First-principles data

## LiHgAsCl6 [C2, #5]
r2SCAN+rVV10 results
electrostatic potential step across the monolayer: 0.21 eV
layer height h from lowest to highest nucleus: 3.53 Å
bulk interlayer spacing: 5.87 Å
shortest interatomic distance between layers: 2.91 Å

## Ti3ICl7 [Cm, #8]
r2SCAN+U+rVV10 results
electrostatic potential step across the monolayer: 0.38 eV
net magnetic moment of the monolayer: 2 μB per formula unit
layer height h from lowest to highest nucleus: 3.43 Å
layer strain upon isolation from the bulk: 0.2 %
bulk interlayer spacing: 6.29 Å
shortest interatomic distance between layers: 3.63 Å

## UOICl [R3m, #160]
r2SCAN+rVV10 results
electrostatic potential step across the monolayer: 0.09 eV
net magnetic moment of the monolayer: 2 μB per formula unit
layer height h from lowest to highest nucleus: 4.19 Å
layer strain upon isolation from the bulk: 0.0 %
bulk interlayer spacing: 7.39 Å
shortest interatomic distance between layers: 3.87 Å

## Bi3SCl7 [P3m1, #156]
r2SCAN+rVV10 results
electrostatic potential step across the monolayer: 0.07 eV
layer height h from lowest to highest nucleus: 3.22 Å
layer strain upon isolation from the bulk: 0.0 %
bulk interlayer spacing: 5.98 Å
shortest interatomic distance between layers: 3.62 Å